Calculated properties

Task: estimate the r2SCAN-D4//ωB97X-D3(BJ) result for the gas-phase abstraction Ir(cod)Cp + H → Ir(cyclo[CH2CH2CHCHCH2CHCHCH])Cp + H2 (cod: 1,5-cyclooctadiene) (remark: the same calculation in ωB97M-V missed its lab check on transition metals' reaction enthalpies).
Answer: enthalpy change of the reaction at 298 K -68.3 kJ/mol

Q: What does CCSD(T)//ωB97X-D3(BJ) give for the gas-phase silylation reaction SiBr4 + Si2Cl6 → SiBr3SiCl3 + SiBrCl3 (remark: not checked against measurements)?
A: The enthalpy change of the reaction at 298 K is -8.7 kJ/mol.

Task: estimate the PW6B95-D3(BJ)//ωB97X-D3(BJ) result for the gas-phase protolysis Al(CH3)2Cl + HBr → Al(CH3)2Br + HCl.
Answer: enthalpy change of the reaction at 298 K 1.0 kJ/mol

Q: What does ωB97M-V//ωB97X-D3(BJ) give for the gas-phase abstraction Sc(Me-amd)Cp2 + H → Sc(CH3NC(CH3)NCH2)Cp2 + H2 (Me-amd: N,N'-dimethylacetamidinate) (remark: this method missed its lab check on transition metals' reaction enthalpies)?
A: The enthalpy change of the reaction at 298 K is -74.3 kJ/mol, the reaction Gibbs energy Δ_rG at 100 °C and 1 bar is -77.9 kJ/mol, the reaction Gibbs energy Δ_rG at 200 °C and 1 bar is -79.6 kJ/mol, the reaction Gibbs energy Δ_rG at 300 °C and 1 bar is -81.6 kJ/mol and the reaction Gibbs energy Δ_rG at 400 °C and 1 bar is -83.7 kJ/mol.

Q: What does PW6B95-D3(BJ)//ωB97X-D3(BJ) (ωB97X-V for some structures) give for the oxidative addition reaction RuCl2(CO)2 + SiH2Cl2 → Ru(SiH2Cl)Cl3(CO)2 in the gas phase (remark: the same calculation in ωB97M-V missed its lab check on transition metals' reaction enthalpies; a species has a lower, rearranged form; a species is a high-lying triplet, not what would really form)?
A: The enthalpy change of the reaction at 298 K is 141.4 kJ/mol.

Task: estimate the PW6B95-D3(BJ)//ωB97X-D3(BJ) result for the gas-phase reaction Ti(CH3)(NH2)Cl2 + NH3 → Ti(CH3)(NH2)2Cl + HCl (remark: the same calculation in ωB97M-V missed its lab check on transition metals' reaction enthalpies).
Answer: enthalpy change of the reaction at 298 K 86.7 kJ/mol

Task: estimate the PW6B95-D3(BJ)//ωB97X-D3(BJ) result for the gas-phase oxidative addition IrCl(CO)3 + CH3OH → IrH(CH3O)Cl(CO)3 (remark: the same calculation in ωB97M-V missed its lab check on transition metals' reaction enthalpies).
Answer: enthalpy change of the reaction at 298 K 64.1 kJ/mol

Task: estimate the CCSD(T)//ωB97X-D3(BJ) result for the gas-phase reaction YCl3 + N2H4 → Y(NH2NH)Cl2 + HCl (remark: the same calculation in ωB97M-V missed its lab check on transition metals' reaction enthalpies).
Answer: enthalpy change of the reaction at 298 K 38.9 kJ/mol

Q: What does PBE0-D3(BJ)//ωB97X-D3(BJ) give for the gas-phase reaction GaH2(C2H5) + H2 → GaH3 + C2H6?
A: The enthalpy change of the reaction at 298 K is -30.4 kJ/mol.

Q: What does PW6B95-D3(BJ)//ωB97X-D3(BJ) give for the gas-phase protonolysis Si(CH3)3(N(CH3)2) + PH3 → CH3Si(CH3)2PH2 + HN(CH3)2?
A: The enthalpy change of the reaction at 298 K is 33.2 kJ/mol.

Task: estimate the PBE0-D3(BJ)//ωB97X-D3(BJ) result for the gas-phase protolysis SiF4 + H2O2 → SiF3OOH + HF.
Answer: enthalpy change of the reaction at 298 K 51.6 kJ/mol

Task: estimate the PBE0-D3(BJ)//ωB97X-D3(BJ) result for the gas-phase reaction CrO2Cl2 + CH3OH → CrO2(CH3O)Cl + HCl (remark: the same calculation in ωB97M-V missed its lab check on transition metals' reaction enthalpies).
Answer: enthalpy change of the reaction at 298 K -5.5 kJ/mol